{"compound": "BaGdSi4N7", "space_group": "P63mc", "method": "r2SCAN", "electron effective mass for density of states calculations [m0]": 0.34, "effective density of states in the conduction band at 300 K [cm^-3]": 5.1e+18, "energy offset of the next same-spin conduction band [eV]": 0.23, "separation between E_c↑ and E_c↓ [eV]": 0.05, "hole effective mass m_h* [m0]": 1.9, "valence band DOS mass [m0]": 3.2}